{"formula": "O4ScTa", "sg": "P2/m", "case": "isolated sheet, N = 3 layers", "xc": "HSE06+D3(BJ)", "calculated electronic band gap [eV]": 5.10}
{"formula": "Al3HfSc", "sg": "C2", "xc": "r²SCAN", "formation energy [eV atom⁻¹]": -0.46}
{"formula": "AuCaSnY", "sg": "F-43m", "case": "Zr substitutional on Ca (ZrCa), 25% Zr-doped", "xc": "HSE03", "electronic DOS in a window of about ±0.4 eV centered on the Fermi energy [states/eV per atom]": 0.501}
{"formula": "Pt3Ti5", "sg": "P-4m2", "case": "Au substitutional on Pt (AuPt) (12-fold site), 1 of 12 replaced", "xc": "BEEF-vdW", "electronic DOS in a window of about ±0.4 eV centered on the Fermi energy [states/eV per atom]": 0.969}